Simulation summary

Q: What does r²SCAN give for PdSi64 (P-43m)?
A: The mean Pd Bader volume is 17.3 Å3 and the mean Si Bader volume is 20.0 Å3.

Q: What does r²SCAN give for MgScZrS4 (Imma)?
A: The mean Mg Bader volume is 6.5 Å3, the mean Sc Bader volume is 10.3 Å3, the mean Zr Bader volume is 13.3 Å3 and the mean S Bader volume is 30.3 Å3.

Task: estimate the r²SCAN result for Ta3CrAl2C2 (P3m1).
Answer: mean Ta Bader volume 15.0 Å3, mean Cr Bader volume 10.9 Å3, mean Al Bader volume 16.7 Å3 and mean C Bader volume 10.7 Å3

Task: estimate the r²SCAN+rVV10 result for CsRbBi (R3m).
Answer: mean Cs Bader volume 43.1 Å3, mean Rb Bader volume 33.9 Å3 and mean Bi Bader volume 65.9 Å3

Task: estimate the r²SCAN result for Sr3MgIn2 (Cmmm).
Answer: mean Sr Bader volume 23.0 Å3, mean Mg Bader volume 39.1 Å3 and mean In Bader volume 49.0 Å3

Task: estimate the r²SCAN+rVV10 result for Ni2PdTe6 (P-31m).
Answer: mean Ni Bader volume 12.6 Å3, mean Pd Bader volume 18.3 Å3 and mean Te Bader volume 27.7 Å3

Q: What does r²SCAN+U give for SrPb2NpO6 (R3)?
A: The mean Sr Bader volume is 16.6 Å3, the mean Pb Bader volume is 22.8 Å3, the mean Np Bader volume is 14.2 Å3 and the mean O Bader volume is 15.1 Å3.

Task: estimate the r²SCAN result for Ba2NiPdN (P4/mmm).
Answer: mean Ba Bader volume 25.5 Å3, mean Ni Bader volume 18.2 Å3, mean Pd Bader volume 31.8 Å3 and mean N Bader volume 13.9 Å3

Q: What does r²SCAN+rVV10 give for Cr4TiTe8 (P-3m1)?
A: The mean Cr Bader volume is 12.2 Å3, the mean Ti Bader volume is 11.0 Å3 and the mean Te Bader volume is 33.8 Å3.

Task: estimate the r²SCAN result for W3Co3C (Fd-3m).
Answer: mean W Bader volume 14.0 Å3, mean Co Bader volume 10.9 Å3 and mean C Bader volume 9.4 Å3

Task: estimate the r²SCAN result for WN (Cm).
Answer: mean W Bader volume 12.2 Å3 and mean N Bader volume 9.6 Å3

Q: What does r²SCAN give for BaMg2CrN4 (Pmn21)?
A: The mean Ba Bader volume is 23.9 Å3, the mean Mg Bader volume is 5.6 Å3, the mean Cr Bader volume is 7.7 Å3 and the mean N Bader volume is 17.8 Å3.

Task: estimate the r²SCAN result for Sc2AgGa2 (P4/mbm).
Answer: mean Sc Bader volume 12.4 Å3, mean Ag Bader volume 25.0 Å3 and mean Ga Bader volume 22.3 Å3

Task: estimate the r²SCAN result for BaSr2Re2O9 (R-3m).
Answer: mean Ba Bader volume 19.6 Å3, mean Sr Bader volume 16.3 Å3, mean Re Bader volume 9.4 Å3 and mean O Bader volume 12.4 Å3

Task: estimate the r²SCAN result for Sr2AgGa2 (Amm2).
Answer: mean Sr Bader volume 20.5 Å3, mean Ag Bader volume 28.5 Å3 and mean Ga Bader volume 32.0 Å3

Task: estimate the r²SCAN result for Sc2Ni4AlGe3 (P-4m2).
Answer: mean Sc Bader volume 11.4 Å3, mean Ni Bader volume 15.9 Å3, mean Al Bader volume 6.9 Å3 and mean Ge Bader volume 17.9 Å3

Q: What does r²SCAN give for NiPtAu (I4mm)?
A: The mean Ni Bader volume is 10.1 Å3, the mean Pt Bader volume is 16.7 Å3 and the mean Au Bader volume is 16.9 Å3.

Q: What does r²SCAN give for Mg2NF (I41/amd)?
A: The mean Mg Bader volume is 5.0 Å3, the mean N Bader volume is 19.8 Å3 and the mean F Bader volume is 14.0 Å3.

Q: What does r²SCAN give for Ca3Ga9Ge2 (Immm)?
A: The mean Ca Bader volume is 14.3 Å3, the mean Ga Bader volume is 21.1 Å3 and the mean Ge Bader volume is 23.4 Å3.

Q: What does r²SCAN give for Y3Ru3Zn (Cmcm)?
A: The mean Y Bader volume is 16.3 Å3, the mean Ru Bader volume is 25.9 Å3 and the mean Zn Bader volume is 18.0 Å3.

Task: estimate the r²SCAN result for Na3AmF8 (I4/mmm).
Answer: mean Na Bader volume 8.0 Å3, mean Am Bader volume 13.7 Å3 and mean F Bader volume 14.6 Å3

Q: What does r²SCAN give for SrPdO3 (C2221)?
A: The mean Sr Bader volume is 16.3 Å3, the mean Pd Bader volume is 10.9 Å3 and the mean O Bader volume is 12.6 Å3.

Task: estimate the r²SCAN+rVV10 result for BaSrCuAl (R3m).
Answer: mean Ba Bader volume 44.9 Å3, mean Sr Bader volume 37.7 Å3, mean Cu Bader volume 30.2 Å3 and mean Al Bader volume 29.6 Å3

Q: What does r²SCAN+rVV10 give for BiTe2 (C2/m)?
A: The mean Bi Bader volume is 28.8 Å3 and the mean Te Bader volume is 38.3 Å3.

Task: estimate the r²SCAN result for LaCu4Au8 (I4/mmm).
Answer: mean La Bader volume 19.8 Å3, mean Cu Bader volume 11.5 Å3 and mean Au Bader volume 19.4 Å3

Q: What does r²SCAN give for ordered CuTe0.5Se0.25S0.25 (I-42m)?
A: The mean Cu Bader volume is 14.7 Å3, the mean Te Bader volume is 31.9 Å3, the mean Se Bader volume is 26.5 Å3 and the mean S Bader volume is 23.0 Å3.

Q: What does r²SCAN+rVV10 give for C12H17AlK4O18 (P-1)?
A: The mean K Bader volume is 19.3 Å3, the mean Al Bader volume is 3.1 Å3, the mean H Bader volume is 4.0 Å3, the mean C Bader volume is 6.0 Å3 and the mean O Bader volume is 16.5 Å3.

Q: What does r²SCAN+rVV10 give for C4H15N5O5S (P-1)?
A: The mean C Bader volume is 6.7 Å3, the mean H Bader volume is 3.8 Å3, the mean O Bader volume is 17.4 Å3, the mean N Bader volume is 14.6 Å3 and the mean S Bader volume is 3.5 Å3.

Task: estimate the r²SCAN result for ScCu3Zn2 (P63/mmc).
Answer: mean Sc Bader volume 11.1 Å3, mean Cu Bader volume 15.1 Å3 and mean Zn Bader volume 14.4 Å3

Task: estimate the r²SCAN+rVV10 result for Tl2CeGeS4 (P2/m).
Answer: mean Tl Bader volume 29.4 Å3, mean Ce Bader volume 18.6 Å3, mean Ge Bader volume 17.0 Å3 and mean S Bader volume 27.1 Å3

Task: estimate the r²SCAN+U result for Sm3FeO6 (Cmc21).
Answer: mean Sm Bader volume 15.4 Å3, mean Fe Bader volume 10.2 Å3 and mean O Bader volume 14.5 Å3

Q: What does r²SCAN+U give for Fe(BF4)F (C2/c)?
A: The mean Fe Bader volume is 10.1 Å3, the mean B Bader volume is 1.0 Å3 and the mean F Bader volume is 15.3 Å3.